Simulation summary

At the RPBE//r²SCAN+rVV10 level, the etch step (*O)3Si(OH) + HF(g) + NH3(g) → (*O)3SiF + H2O(g) + NH3(g) (HF replacing OH, with NH3 as the proton's relay) on a-SiO2 (1.4 free OH nm⁻²) (Si center with Si-O distances of 1.62, 1.64, 1.64 and 1.66 Å before reaction, 1.62 Å bond cleaved, 1.45 nm² simulation cell) (remark: not checked against measurements; one patch of a glass that a learned potential made; one site of one small amorphous model; other bonds change too; the surface is metastable, as it has a lower form) shows a reaction energy (from the separated reactants to the separated products) of -0.46 eV.
At the PBEsol on r²SCAN geometries level, the recoil ejection of AlF from the surface of α-Al2O3(0001), initially bare, with O replaced by 2 F at 10.2 per nm² (outward normal kick, whole AlF moiety with shared ligands, anchored by 1 Al-O, 3 Al-F and 1 F-Al bonds, Al 2.74 Å below the highest atom, 1.37 nm² cell, 0 K) (remark: not checked against measurements) shows a frozen-atom removal energy (to take neutral AlF far away with every atom frozen) of 13.47 eV.
At the DFT-HSE06 level, a regular O atom (as a self-trapping site) near the interface of amorphous Al2O3 on amorphous InGaZn4O7 (2-coordinated site (all Al) in amorphous Al2O3, 3.0 Å away from interface 1) (remark: one site in one model) shows a net spin moment (charge state +1) of 1 μB and a largest Hirshfeld spin of one atom, on O (charge state +1) of 0.63 μB.
According to r²SCAN+rVV10, the reaction Si-H* + GeBr4 → Si-GeBr3* + HBr (ligand exchange on a hydrogen-ended surface) on H-terminated Si(100)-(2×1) with one H per dimer atom (slab area 1.18 nm² per cell) has a zero-point correction to the activation barrier (from the adsorbed state) of -0.08 eV, a zero-point correction to the transition-state energy (relative to the separated reactants) of -0.08 eV, a zero-point correction to the adsorption energy before reaction of 0.01 eV and a zero-point correction to the reaction energy (from the separated reactants to the separated products) of -0.05 eV.
According to DFT-r2SCAN, substitutional Li on the Zn site adjacent to Li in an interstitial position in B4 ZnO (charge 0, atom: O with 2 Li at 1.95 to 1.96 Å and 3 Zn at 1.97 to 2.00 Å, 1.9 Å from the defect) has a Bader charge of O (ground state) of -1.34 e and a change in the Bader charge of O (from the perfect crystal) of -0.07 e.
According to LAK on r²SCAN geometries, a Ga atom (neighbours O at 1.83, 1.89 and 1.90 Å; H at 1.58 Å; nearest metal Zn at 3.04 Å; 1.58 Å from the defect) at an O vacancy holding one H (charge 0; as H on metal; the missing O was bonded to 2 Ga and 1 Zn; nearest metals Ga at 1.7 Å, Ga at 1.9 Å, Zn at 2.6 Å, Ga at 3.0 Å and Ga at 3.2 Å) in amorphous 1:2:1 indium-gallium-zinc oxide (remark: not checked against measurements; a learned potential made the glass; it may ionize in a larger cell; the isotropic part lacks core polarization; this form is never the stable one in HSE06) has an isotropic ⁶⁹Ga hyperfine coupling of 590 MHz, a principal ⁶⁹Ga hyperfine value (smallest in size) of 570 MHz, a principal ⁶⁹Ga hyperfine value (middle in size) of 571 MHz and a principal ⁶⁹Ga hyperfine value (largest in size) of 628 MHz.
According to r²SCAN-D4/SMD//B3LYP-D4, the aqueous cleavage of the Si-Si bond of SiF3-Si(GeH3)3 (a cluster model of SiGe) by water (3 further explicit waters, in pure water, associative path) (remark: this method missed its lab check; the change with temperature is unreliable) has a log10 of the Eyring rate per bond in s⁻¹ (80 °C, in pure water) of 1.1 and a log10 of the Eyring rate per bond in s⁻¹ (160 °C, in pure water) of 1.6.
According to TASK on r²SCAN geometries, Ce:MgZnO2 (Pmc2₁) at [Ce] = 6.6×10²⁰ cm⁻³, i.e. 3.12% of the Mg sites (ordered-alloy model without spin-orbit coupling, periodic arrangement of neutral dopant atoms, undoped bulk r2SCAN cell dimensions) (remark: not checked against measurements) has a band velocity relative to the undoped band's (corrected for the array's band folding, at the Fermi surface) of 0.92, a spectral weight kept by the unfolded band (at the Fermi surface) of 84 %, a share of the band on Ce (at the Fermi surface) of 15 % and a share of the band on the replaced atom before doping (at the Fermi surface) of 0.3 %.
According to r²SCAN ΔSCF, a metal with a share of the trapped electrons at interstitial H (charge -1; with two electrons trapped on metals) in amorphous 1:1:4 indium-gallium-zinc oxide (remark: not checked against measurements; a learned potential made the glass; without the cell's charged background, about 0.2 eV higher per unit of positive charge; most sites may ionize in a larger cell; some sites aren't minima in HSE06; some sites include a lasting rearrangement of the glass; most sites are probably less stable than at charge +1) has a core-level Ga 2p binding-energy shift (relative to its element's mean in the defect-free film, mean over 5 sites where that is Ga) of -0.61 eV, a core-level Ga 2p binding-energy shift (relative to its element's mean in the defect-free film, lowest of 5 sites where that is Ga) of -1.20 eV and a core-level Ga 2p binding-energy shift (relative to its element's mean in the defect-free film, highest of 5 sites where that is Ga) of 0.00 eV.
At the scalar-relativistic PBE0 level, an isolated pair of neutral Lu and Hg atoms (lowest electronic state found, relative to the separate atoms) (remark: not checked against measurements) shows an interaction energy (1 Å apart) of 307.1 eV, an interaction energy (1.1 Å apart) of 193.4 eV, an interaction energy (1.2 Å apart) of 124.6 eV, an interaction energy (1.3 Å apart) of 81.68 eV, an interaction energy (1.4 Å apart) of 54.31 eV and an interaction energy (1.5 Å apart) of 36.55 eV.
According to HSE06 on r²SCAN geometries, a Zn atom (bonded to 4 O at 1.92 to 2.08 Å) in a-In-Zn-O (cation ratio In:Zn = 1:5) (pristine, quenched model 3) (remark: such values missed their lab check; a learned potential made the glass) has a quadrupole coupling C_Q of ⁶⁷Zn of 22.3 MHz.
At the DLPNO-CCSD(T)/CBS//B3LYP-D4 plus ωB97M-V/SMD solvation level, the reaction of the F⁻ anion with SiF3–N(CH3)SiH3 (model compound for SiCN) that cleaves the Si–N linkage in water (plus 3 explicit H2O, etchant conc. 1 M, proceeding associatively) (remark: this method missed its lab check) shows a Gibbs energy of the reactant complex relative to the separated reactants (25 °C) of 39.9 kJ/mol, a Gibbs energy of the first intermediate relative to the separated reactants (adduct, 25 °C) of -17.2 kJ/mol, a Gibbs energy of the second transition state relative to the separated reactants (Si-O forms, 25 °C) of 17.7 kJ/mol, a Gibbs energy of the second intermediate relative to the separated reactants (adduct, 25 °C) of 17.0 kJ/mol, a Gibbs energy of the third transition state relative to the separated reactants (2 H transfers, 25 °C) of 27.6 kJ/mol and a Gibbs energy of the third intermediate relative to the separated reactants (adduct, 25 °C) of -46.9 kJ/mol.